We ran GGA-PBEsol on La3TaN4 (space group C2/m) and found that its bulk modulus K is 154 GPa. We ran r²SCANh on InSb31O48 (space group P1) and found that its net spin moment is 0.0 μB per atom. We ran r²SCAN on the (001) surface plane of CdSnO3 (space group Pnma) and found that its surface energy per unit area is 1.3 J m⁻². We ran HSE06 on SbO(PO4) (space group C2/c) and found that its calculated energy band gap is 4.9 eV. When LiHf2ZrRu2Ir3Al2Si (space group P3m1) is calculated with HSE06, the bulk modulus calculated with the HSE06 hybrid functional is 212 GPa, the modulus of rigidity from HSE06 is 117 GPa and the HSE06 Young's modulus is 296 GPa. We ran r²SCAN on Ta11Pd (space group Cmmm) and found that its D_calc is 16.09 g/cm³, its cohesion energy is 7.70 eV/atom and its electronic DOS g(EF) is 0.807 per eV per atom. We ran r²SCAN on Ti4Co2Ge3 (space group Amm2) and found that its maximum magnetic moment on an individual atom is 1.48 Bohr magnetons, its saturation magnetisation μ_0M_s is 0.00 T, its magnitude of the spin polarisation of the Fermi-level density of states is 0.00 % and its E(lowest non-FM order) − E(FM) is -16 meV per magnetic atom. We ran HSE06 on CsRb3Cd4Cl12 (space group Pm) and found that its calculated Eg (direct) is 5.23 eV and its calculated band gap including spin-orbit coupling is 5.13 eV. We ran r²SCAN on the (3-1-21) surface of Pd4Al3Ge (space group R3) and found that its surface energy per unit area is 1.4 J m⁻². We ran r²SCAN on the (001) surface plane of ZnZrSn5O13 (space group C2/m) and found that its surface energy per unit area is 1.2 J m⁻². We ran r²SCAN on RbHf5N6 (space group R-3m) and found that its ΔEf is -1.7 eV/atom. When MgGe(BO3)2 (space group R-3) is calculated with r²SCAN, the G-modulus is 107 GPa and the elastic modulus (E) is 265 GPa. We ran r²SCAN on Y2MgPdO6 (space group P2_1/c) and found that its bulk modulus K is 176 GPa. We ran r²SCAN on the (101) surface plane of Th3Au4Sn4 (space group I-42m) (remark: may be polar) and found that its surface energy per unit area is 1.0 J m⁻². We ran r²SCAN on Er5TlGa2 (space group I4/mcm) (remark: 4f moments left out) and found that its net spin moment is 0.0 μB per atom. We ran a learned potential, on a structure that the potential relaxed and DFT didn't on Na2Ti15N18 (space group P-31m) and found that its MLIP-relaxed volume (no DFT relaxation) is 10.27 Å3/atom, its E_f (MLIP energy and geometry, not DFT-relaxed) is -1.546 eV/atom and its MLP-predicted formation energy with respect to competing phases for a structure relaxed by the MLP only, without DFT is 37 meV per atom.